Q: What does MACE-MPA-0 (machine-learned potential) give for tetragonal Au3Zr in I4/mmm?
A: The elastic stiffness c44 is 70.22 GPa, the isotropic Poisson ratio (VRH) is 0.401, the polycrystalline longitudinal elastic wave velocity v_l is 2.870 km/s, the transverse elastic wave velocity in the polycrystal is 1.167 km/s and the elastic-constant Debye temperature T_D is 148.2 K.